When RbNaCdO₂ in C2/m, #12 is calculated with B3LYP, the cell volume per atom is 18.6 Å3/atom. When Sn₂OFBr in Cmme, #67 (+5.4% shear deformation between [010] and [001]) is calculated with r2SCAN, the energy relative to the unstrained structure is -0.404 meV atom⁻¹ and the tangential stress is 0.607 GPa. When VGaF₆ in R-3, #148 is calculated with PBEsol+SOC, the total magnetic moment per atom is 0.25 Bohr magnetons per atom. When Al₂B₃P₄N in R3m, #160 is calculated with r2SCAN, the enthalpy of formation is -0.06 eV atom⁻¹. We ran r2SCAN on NbIrPb in F-43m (on the lattice of NbIrSn) and found that its mean NN distance is 2.687 angstrom and its mean distance d_avg of the 4 nearest atoms from the Pb site is 2.687 angstrom. When GaAl₄Sb₂N₃ in C2, #5 is calculated with r2SCAN, the cell volume per atom is 16.3 Å3/atom. When ZrCu₂Cd in Fm-3m, #225 (at the lattice parameters of ZrCu₂Ga) is calculated with PBEsol, the density of states within about 0.2 eV of the Fermi energy is 0.324 states/eV per atom and the mean carrier speed at the Fermi energy is 5.757 10⁵ m/s. When VGeP in I4mm is calculated with PET-OMAD-S (machine-learned potential), the lowest Γ-point phonon frequency excluding acoustic modes (imaginary reported as negative) is 192.1 1/cm.